Calculated properties

| formula | space group | case | theory | remark | result |
|---|---|---|---|---|---|
| reaction Rh(C2H4)2(acac)* → Rh(C2H4)(acac)* + C2H4* on Rh(111) precovered with 10.2 Si per nm² | - | 1.57 nm² cell, acac: acetylacetonate | RPBE//rev-vdW-DF2 | the surface itself rearranges; a bond is so stretched that an adsorbate may be little more than its pieces; an adsorbed state may be short-lived; no saddle was found on the path; further bonds break past the saddle | maximum energy along the proposed reaction path, relative to the adsorbed reactant 0.27 eV |
| amorphous oxide with a metal composition of In:Ga:Zn = 10:1:1 | - | O atom (neighbours In at 2.13 Å (which has 5 O), In at 2.20 Å (4 O), In at 2.23 Å (6 O), In at 2.36 Å (6 O); 3.44 Å from the defect) at an O vacancy holding one H (charge 0; as H on metal; the missing O was bonded to 4 In; nearest metals In at 1.9 Å, In at 2.0 Å, In at 2.5 Å, In at 2.9 Å and In at 4.1 Å) | HSE06 on r2SCAN geometries | a learned potential made the glass; it may ionize in a larger cell; this form is never the stable one in HSE06 | s-orbital spin population in the atom's PAW sphere 0.006 electrons; on-site p spin magnetisation within the PAW radius 0.043 electrons |
| argutite (germanium oxide) | - | defect pair of O-site N and O-site N, charge +1, spin 1/2, about C1 symmetry, nucleus: Ge with 5 O at 1.87 to 1.89 Å and 1 N at 2.08 Å, 3.11 Å from the atom with the most spin | r2SCAN on HSE06 geometries | this charge is never the stable one; the isotropic part lacks core polarization | ⁷³Ge Fermi contact hyperfine interaction -25.8 MHz; ⁷³Ge dipolar hyperfine constant T (A∥ = a_iso + 2T) -1.85 MHz |
| dissociation of adsorbed SiClF3 into adsorbed SiF3 and Cl on F-covered, Si-terminated tetragonal WSi2(112) (9.6 F nm⁻²) | - | surface cell area 1.24 nm² | harmonic transition-state theory on RPBE//rev-vdW-DF2 | the barrier may be too high, as the path starts above the reactants' lowest state; the surface itself rearranges; the layer rearranges into a higher form than its reference, and a lower one may exist; may include a further rebuilding of the surface | log₁₀ of the reaction probability per gas-surface collision at 300 °C, without blocking by the layer -30.9 |
| GaN (P63mc) with Sn on 2.78% of the N sites (1.2×10²¹ cm⁻³) | - | periodic array of neutral dopants, at the undoped r2SCAN lattice, no spin-orbit coupling | LAK on r2SCAN geometries | not checked against measurements | theoretical ε̄_p(maj) − EV of the in-gap Sn p level, majority spin 1.35 eV; theoretical lowest energy of the majority-spin Sn p-like state in the forbidden gap, measured from the valence-band maximum 0.93 eV; theoretical top of the majority-spin Sn p impurity band in the band gap, measured from the valence band maximum 1.75 eV; majority-spin Sn p gap-state occupancy 100 %; Sn-projected weight of the majority-spin Sn p level within the bandgap 35 % |
| gaseous NbCl5(NHMe2) | - | name: pentachloro(dimethylamine)niobium | binary-encounter-Bethe (BEB) theory on G0W0 levels//ωB97X-D3(BJ) | not checked against measurements | total ionisation cross section σ_ion for 100 eV electrons 29.5 Å²; total ionisation cross section σ_ion for 200 eV electrons 22.9 Å²; total ionisation cross section σ_ion for 500 eV electrons 13.2 Å²; total ionisation cross section σ_ion for 1000 eV electrons 7.93 Å² |
| Al(Me-amd)(C2H5)2 adsorption on the Al/Ru-terminated (110) surface of RuAl | - | Me-amd: N,N'-dimethylacetamidinate | RPBE//rev-vdW-DF2 | the same calculation in rev-vdW-DF2 missed its lab check | adsorption energy (negative values indicate binding) 0.13 eV; E_form using solid Al and CH4, NH3 and H2 gases as references 7.69 eV |
| hexagonal molybdenum(IV) telluride | - | Mo-site Ir | HSE06 | - | maximum stable charge state 1 e; lowest thermodynamically stable charge state -1 e |
| AlN(10-10) with one OH on each top Al and one H on each top N | - | recoil ejection of Al from the surface, single recoil event of 24.74 eV, Al knocked outward at 0° to the surface normal, starting 3.09 Å below the highest atom, 4 Al-N bonds to the substrate, 0.93 nm² supercell at 0 K | r2SCAN molecular dynamics | - | sphere-integrated magnetic moment on the Al after 97.39 fs 0.08 μB; sphere-integrated magnetic moment on the Al after 113.34 fs 0.07 μB |
| gaseous BBr3(CO) | - | name: tribromo(carbonyl)boron | G0W0@ωB97X-D3(BJ)//ωB97X-D3(BJ) | - | binding energy of occupied level 1 counted down from the HOMO, degenerate levels counted once 10.2 eV; binding energy of occupied level 2 counted down from the HOMO, degenerate levels counted once 10.7 eV; binding energy of occupied level 3 counted down from the HOMO, degenerate levels counted once 11.0 eV; binding energy of occupied level 4 counted down from the HOMO, degenerate levels counted once 11.3 eV; binding energy of occupied level 5 counted down from the HOMO, degenerate levels counted once 13.7 eV; binding energy of occupied level 6 counted down from the HOMO, degenerate levels counted once 15.1 eV |
| W-N bond breaking by aqueous HCl etchant on surface-oxidized W nitride (surface cluster model WO2(OH)-NHWO2OH) | - | pathway with the new ligand coordinating to the metal first, 3 additional explicit waters, preformed etchant complex at 1 mol/L | ωB97M-V/SMD//B3LYP-D4 | this method missed its lab check; the change with temperature is unreliable; the metal has fewer neighbors than in many solids, so may react far more easily than its film; the metal may hold too few waters; ωB97M-V's barriers on metals are below measured ones; forms with a further bridge, which can be much lower, were left out | Gibbs free energy of activation ΔG‡ at 80 °C for the greatest climb from the reactants or any previously reached minimum 30.4 kJ mol⁻¹; log10 of the per-bond transition state theory rate in s⁻¹ at 80 °C with 1 M preformed etchant complex 8.4 |
| the reaction Al(N(CH3)2)3* → Al(N(CH3)2)2* + N(CH3)2* on Al/Cu-terminated θ-CuAl2(101) | - | - | RPBE//rev-vdW-DF2 | - | activation energy from the adsorbed reactant 0.38 eV; ETS − E(gas-phase reactant) -0.33 eV |
| diamond (carbon) | - | W substitutional, total spin moment of 1 μB in the +1 charge state and 2 μB in the 0 charge state | r2SCAN | such energies were too low in their lab check | vertical PL energy, conduction band electron captured by the defect at q = +1 3.54 eV; Franck-Condon photoionization energy for electron release from charge 0 3.68 eV; vertical emission energy for radiative hole capture at charge state 0 0.68 eV; vertical photoionisation energy for hole release from charge state +1 0.82 eV |
| CH3OH* → CH3O* + H* step on an Ru(0001) slab with 3.1 Me-amd per nm² already adsorbed | - | 1.59 nm² cell, Me-amd: N,N'-dimethylacetamidinate | r2SCAN+rVV10//rev-vdW-DF2 | the same calculation in rev-vdW-DF2 missed its lab check on clean surfaces' barriers; it binds differently on the clean surface; the clean surface's cell may differ in width | change in transition-state energy from the clean surface, with both energies relative to the gas 0.32 eV |
| α-cristobalite SiO2(101) with 4.9 single silanols per nm² | - | reaction O-Zr(NMe2)3* + OH → O-Zr(NMe2)2(NMeCH2)* + H2O (hydrogen abstraction by a radical; following O-H* + Zr(NMe2)4 → O-Zr(NMe2)3* + HNMe2; the grafted Zr is bonded to one O and one OH of the surface), 1.63 nm² cell | RPBE//r2SCAN+rVV10 | not checked against measurements; no saddle was found; the starting surface has a lower form | overall kinetic barrier for reaction and desorption (largest cumulative climb between any state and a later one) 0.05 eV |
| tetragonal P42/nmc Hf0.5Zr0.5O2 with C occupying 3.12% of anion sites and compensating V_O on 3.12% of O sites | - | 0 GPa, Hf16Zr16C2O60 quasirandom supercell, single configuration | r2SCAN+rVV10 | - | Bader charge of Hf (average) 2.71 e; Bader charge of Zr (average) 2.65 e; Bader charge of O (average) -1.36 e; Bader charge of C (average) -1.98 e |
| Y- and H-doped o-Hf0.5Zr0.5O2 (Pca2₁), Y on 3.12% of cation sites and H on 1.56% of anion sites | - | zero stress, single Zr16Hf15YO63H SQS cell, homogeneous polarization switching with polar and spacer layers interchanged | PBEsol | the same calculation in r2SCAN+rVV10 missed its lab check; another path to the same state is lower; real films switch at far lower fields | ideal coercive field from the steepest point of the switching energy profile, forward 16.8 MV/cm; intrinsic switching field from the maximum slope of the energy path, backward 15.3 MV/cm |
| GaAs(110), with one OH on each top Ga and one H on each top As | - | etch step *Ga + *OH + HF(g) + NH3(g) → *Ga-F + H2O(g) + NH3(g) (HF turning OH into H2O, with NH3 as the proton's relay), 1.35 nm² cell | r2SCAN+rVV10 | the surface is metastable, as it has a lower form | product-state length of the new Ga-F bond 1.79 angstrom |
| a single Co adatom at a close-packed step of fcc Co(100) | - | - | transition-state theory on r2SCAN+rVV10 with RPBE's prefactor | this method missed its lab check on barriers; the prefactor is assumed, and may be tenfold off | interlayer mass-transport rate per path, exchange mechanism, downward, at 25 °C 1.2 s⁻¹; interlayer mass-transport rate per path, exchange mechanism, downward, at 100 °C 390 s⁻¹; interlayer mass-transport rate per path, exchange mechanism, downward, at 250 °C 280000 s⁻¹; interlayer mass-transport rate per path, exchange mechanism, downward, at 400 °C 1.1e+07 s⁻¹ |
| C on Si's site near the interface of SiO2 on Si(001) (model 3) | - | located in Si, interface 1 at a distance of 3.6 Å | r2SCAN | one site in one model; shallow levels aren't counted | stable charge q for EV ≤ EF ≤ EC of Si 0.00 e |
| cubic yttrium(III) oxide | Ia-3 | Y-site Fe, Y site in a shell of 6 O, mean radius 2.28 Å, charge states -1 and -2 with net moments of 4 μB and 3 μB respectively, the -1 state being metastable | DD-r2SCAN | - | (-1/-2) defect level above the top of the valence band 6.05 eV; (-1/-2) defect level below the bottom of the conduction band 0.77 eV |
| Cl on O's site in amorphous InGaZnO4 | - | Fermi level at the conduction band minimum, against ½Cl2 and ½O2 | r2SCAN | a learned potential made the glass; not checked against measurements | formation energy standard deviation among defect sites, charge +1 0.70 eV |
| Zn_Hf defect near the interface between amorphous HfO2 and the amorphous InGa3Zn2O8 beneath it | - | 6-coordinated site (all O) in amorphous HfO2, 2.5 Å away from interface 2 | TASK | one site in one model; a metastable level in HSE06; the glass itself may hold the carrier; includes a wider rearrangement of the stack; involves a charge at which the stack's own anions bond to each other; the same calculation in HSE06 missed its lab check | Fermi level above the amorphous InGa3Zn2O8 VBM at which charge states +2 and +1 have equal formation energy 0.79 eV |
| MgO (magnesium monoxide) | - | defect pair of Mg-site Al and Mg-site Li, lowest-energy configuration for each charge state | DD-r2SCAN | not checked against measurements | trace of the relaxation volume tensor for q = +1, EF at the VBM -3.0 Å^3; relaxation volume ΔV_rel of the +1 charge state, Fermi energy at the conduction band edge 7.4 Å^3 |